Simulation summary

We ran r2SCAN with independent particles and HSE06's gap on Ti₂PoO₆ [Pbcn] (gap: HSE06, wavelength: 589, thickness: 500) and found that its polarization-dependent absorption edge shift is 0.08 eV, its linear absorption coefficient at a wavelength of 589 nm is 0.00 per μm, its theoretical maximum solar cell efficiency for a film 500 nm thick is 0.0 %, its IPA optical dielectric constant is 6.21 and its reciprocal dispersive power is 17.2. When Fe₂O₃ [Pna2₁] is calculated with r2SCAN+U with independent particles and r2SCAN+U's gap, the polarization-dependent absorption edge shift is 0.04 eV, the IPA optical dielectric constant is 5.92, the linear absorption coefficient at a wavelength of 589 nm is 0.00 per μm and the theoretical maximum solar cell efficiency for a film 30 nm thick is 5.5 %. As measured, Fe2O3 (α, R-3c) has an electronic permittivity of 7 (in the basal plane, 298 K, infrared-active phonon modes). We ran r2SCAN+U with independent particles and r2SCAN+U's gap on Cu₂YO₄ [C2/c] and found that its polarization-dependent absorption edge shift is 0.22 eV, its IPA optical dielectric constant is 7.82 and its linear absorption coefficient at a wavelength of 589 nm is 13.26 per μm. When NaAsP₂O₇ [P1] (gap: HSE06, wavelength: 589, thickness: 500) is calculated with r2SCAN with independent particles and HSE06's gap, the polarization-dependent absorption edge shift is 0.20 eV, the linear absorption coefficient at a wavelength of 589 nm is 0.00 per μm, the theoretical maximum solar cell efficiency for a film 500 nm thick is 0.0 %, the IPA optical dielectric constant is 2.94 and the reciprocal dispersive power is 45.1. When ordered Na₂Ga₀.₅Al₀.₅TaO₅ [Pmc2₁] (gap: HSE06, wavelength: 1550, thickness: 500) is calculated with r2SCAN with independent particles and HSE06's gap, the polarization-dependent absorption edge shift is 1.05 eV, the linear absorption coefficient at a wavelength of 1550 nm is 0.00 per μm, the theoretical maximum solar cell efficiency for a film 500 nm thick is 0.0 %, the IPA optical dielectric constant is 3.47 and the reciprocal dispersive power is 29.4. We ran r2SCAN+U with independent particles and HSE06's gap on WVO₄ [P1̄] (gap: HSE06, wavelength: 633, thickness: 200) and found that its polarization-dependent absorption edge shift is 0.15 eV, its linear absorption coefficient at a wavelength of 633 nm is 12.07 per μm, its theoretical maximum solar cell efficiency for a film 200 nm thick is 27.6 % and its IPA optical dielectric constant is 6.78. When Mn5TiO12 [Cmmm] (gap: HSE06, wavelength: 193, thickness: 500) is calculated with r2SCAN with independent particles and HSE06's gap, the polarization-dependent absorption edge shift is 0.54 eV, the linear absorption coefficient at a wavelength of 193 nm is 102.10 per μm, the theoretical maximum solar cell efficiency for a film 500 nm thick is 19.1 % and the IPA optical dielectric constant is 7.88. We ran r2SCAN with independent particles and HSE06's gap on orthorhombic Ga2Se3 [Imm2] and found that its polarization-dependent absorption edge shift is 0.89 eV, its IPA optical dielectric constant is 7.20, its theoretical maximum solar cell efficiency for a film 500 nm thick is 20.3 % and its linear absorption coefficient at a wavelength of 589 nm is 1.26 per μm. When Ga2Se3 (phase not stated) is measured, the electronic permittivity is 8.9. We ran r2SCAN with independent particles and PBE0's gap on Ba₇SrCaSi₁₂O₁₅C₆N₂₀ [P1] (gap: own, wavelength: 546, thickness: 500) and found that its polarization-dependent absorption edge shift is 0.61 eV, its linear absorption coefficient at a wavelength of 546 nm is 0.00 per μm, its theoretical maximum solar cell efficiency for a film 500 nm thick is 0.0 %, its IPA optical dielectric constant is 3.00 and its reciprocal dispersive power is 50.4. We ran r2SCAN with independent particles and HSE06's gap on Ba6PdTi2O11 [Immm] (gap: HSE06, wavelength: 589, thickness: 500) and found that its polarization-dependent absorption edge shift is 0.65 eV, its linear absorption coefficient at a wavelength of 589 nm is 0.00 per μm, its theoretical maximum solar cell efficiency for a film 500 nm thick is 1.9 % and its IPA optical dielectric constant is 4.51. We ran r2SCAN+U with independent particles and r2SCAN+U's gap on Ca2FeOsO6 [Cm] (gap: own, wavelength: 589, thickness: 50) and found that its polarization-dependent absorption edge shift is 0.08 eV, its linear absorption coefficient at a wavelength of 589 nm is 18.45 per μm, its theoretical maximum solar cell efficiency for a film 50 nm thick is 20.5 % and its IPA optical dielectric constant is 7.19. We ran r2SCAN with independent particles and HSE06's gap on monoclinic ZnAs₂ and found that its polarization-dependent absorption edge shift is 0.72 eV, its IPA optical dielectric constant is 10.78, its theoretical maximum solar cell efficiency for a film 500 nm thick is 27.1 % and its linear absorption coefficient at a wavelength of 589 nm is 7.41 per μm. We ran r2SCAN+rVV10 with independent particles and HSE06's gap on MgP₄Te [Pc] (gap: HSE06, wavelength: 589, thickness: 500) and found that its polarization-dependent absorption edge shift is 1.55 eV, its linear absorption coefficient at a wavelength of 589 nm is 3.36 per μm, its theoretical maximum solar cell efficiency for a film 500 nm thick is 22.9 % and its IPA optical dielectric constant is 8.47. We ran r2SCAN+rVV10 with independent particles and HSE06's gap on MgP₃Te [P2₁] and found that its polarization-dependent absorption edge shift is 1.48 eV, its IPA optical dielectric constant is 7.86, its theoretical maximum solar cell efficiency for a film 500 nm thick is 25.2 % and its linear absorption coefficient at a wavelength of 589 nm is 3.17 per μm. We ran r2SCAN+rVV10 with independent particles and HSE06's gap on Cd₉Cs₈Te₁₅ [Cm] (gap: HSE06, wavelength: 589, thickness: 500) and found that its polarization-dependent absorption edge shift is 1.26 eV, its linear absorption coefficient at a wavelength of 589 nm is 1.58 per μm, its theoretical maximum solar cell efficiency for a film 500 nm thick is 21.9 % and its IPA optical dielectric constant is 5.99. We ran r2SCAN+rVV10 with independent particles and HSE06's gap on KCdAs [P63/mmc] and found that its polarization-dependent absorption edge shift is 1.51 eV, its IPA optical dielectric constant is 10.64, its theoretical maximum solar cell efficiency for a film 500 nm thick is 16.7 % and its linear absorption coefficient at a wavelength of 589 nm is 13.02 per μm. When Tl4HfTiO6 [Amm2] is calculated with r2SCAN with independent particles and HSE06's gap, the polarization-dependent absorption edge shift is 0.24 eV, the IPA optical dielectric constant is 4.49, the theoretical maximum solar cell efficiency for a film 500 nm thick is 1.3 % and the linear absorption coefficient at a wavelength of 589 nm is 0.00 per μm. We ran r2SCAN+rVV10 with independent particles and HSE06's gap on MoWTiO₈ [P2₁] (gap: HSE06, wavelength: 589, thickness: 500) and found that its polarization-dependent absorption edge shift is 0.31 eV, its linear absorption coefficient at a wavelength of 589 nm is 0.00 per μm, its theoretical maximum solar cell efficiency for a film 500 nm thick is 1.7 %, its IPA optical dielectric constant is 5.91 and its reciprocal dispersive power is 15.7. We ran r2SCAN with independent particles and r2SCANh's gap on Ga₄Au₃NaS₈ [Pbam] (gap: own, wavelength: 589, thickness: 500) and found that its polarization-dependent absorption edge shift is 0.94 eV, its linear absorption coefficient at a wavelength of 589 nm is 0.00 per μm, its theoretical maximum solar cell efficiency for a film 500 nm thick is 7.4 % and its IPA optical dielectric constant is 5.78. We ran r2SCAN+rVV10 with independent particles and HSE06's gap on BaIn2O4 [P21/c] and found that its polarization-dependent absorption edge shift is 0.22 eV, its IPA optical dielectric constant is 4.05, its theoretical maximum solar cell efficiency for a film 500 nm thick is 2.7 % and its linear absorption coefficient at a wavelength of 589 nm is 0.00 per μm.